DFT results

Crystal	Functional	Remark	Static dielectric constant
amorphous In75Ge25 oxide	DFT (r2SCAN)	a learned potential made the glass	14.8
amorphous Si86Ba14 oxide	DFT (r2SCAN)	a learned potential made the glass	5.67
a-Ge$_{29}$Se$_{38}$Si$_{33}$	DFT (r2SCAN)	a learned potential made the glass	12.2
a-Sn$_{0.39}$In$_{0.34}$W$_{0.15}$Zr$_{0.12}$O$_{1.98}$	DFT (r2SCAN)	a learned potential made the glass	15.9
41.4SnO<sub>2</sub>·40.2ZnO·18.3Al<sub>2</sub>O<sub>3</sub> glass	DFT (r2SCAN)	a learned potential made the glass	13.3
amorphous Zn64In17W14Sn5 oxide	DFT (r2SCAN)	a learned potential made the glass	13.6
a-La$_{0.56}$Nb$_{0.36}$Hf$_{0.08}$O$_{1.9}$	DFT (r2SCAN)	a learned potential made the glass	22.6
a-Sn$_{0.43}$In$_{0.31}$Zn$_{0.15}$Si$_{0.11}$O$_{1.695}$	DFT (r2SCAN)	a learned potential made the glass	13.1
amorphous Si50Ca40P10 oxide	DFT (r2SCAN)	a learned potential made the glass	7.33
amorphous As6Se94	DFT (r2SCAN)	a learned potential made the glass	8.78
a-Zr$_{0.89}$Ba$_{0.11}$O$_{1.89}$	DFT (r2SCAN)	a learned potential made the glass	21.1
amorphous Al52Si25P23 oxide	DFT (r2SCAN)	a learned potential made the glass	5.26
amorphous In63Al37 oxide	DFT (r2SCAN)	a learned potential made the glass	14.0
a-Si–H (72 at.% Si and 28 at.% H, 2.260 g/cm3)	DFT (r2SCAN)	a learned potential made the glass	15.1
amorphous Hf93Si7 oxide	DFT (r2SCAN)	a learned potential made the glass	17.1
amorphous Si65Na35 oxide	DFT (r2SCAN)	a learned potential made the glass	5.62
a-Al$_{0.42}$Hf$_{0.37}$Zr$_{0.21}$O$_{1.79}$	DFT (r2SCAN)	a learned potential made the glass	16.6
amorphous Zn40Ga27Al17Sn16 oxide	DFT (r2SCAN)	a learned potential made the glass	11.2
amorphous Sn79Al13Ge8 oxide	DFT (r2SCAN)	a learned potential made the glass	13.4
a-Sn$_{0.5}$In$_{0.36}$Zn$_{0.14}$O$_{1.68}$	DFT (r2SCAN)	a learned potential made the glass	15.8
a-In$_{0.89}$Hf$_{0.11}$O$_{1.555}$	DFT (r2SCAN)	a learned potential made the glass	17.1
a-As$_{21}$Ge$_{21}$S$_9$Se$_{49}$	DFT (r2SCAN)	a learned potential made the glass	9.64
a-Sn$_{0.61}$Hf$_{0.27}$Zr$_{0.12}$O$_2$	DFT (r2SCAN)	a learned potential made the glass	16.1
a-Si$_{0.51}$La$_{0.36}$Al$_{0.13}$O$_{1.755}$	DFT (r2SCAN)	a learned potential made the glass	11.3